First-principles data

Compound	Symmetry	Functional	V/N [Å³ per atom]
Mn2Ga	I4/mmm	DFT-PBEsol	11.3
ZnGaCN3	Cc	r²SCAN+rVV10	10.4